hybrid DFT (HSE06) run on 4H-SiC with a nitrided SiO2 dielectric on its polar faces, C atom (bonded to 4 Si at 1.94 to 1.96 Å; 1.2 Å from the defect's centre; 0.6 Å into the 4H-SiC from the interface at the C face (000-1) of 4H-SiC) at an O vacancy (charge 0; 0.6 Å into the amorphous SiO2 from the interface at the C face (000-1) of 4H-SiC) in a stack (remark: one small model of the interface; a lower structure may be missing) finished: q_IAO(C) in the ground state = -1.06 e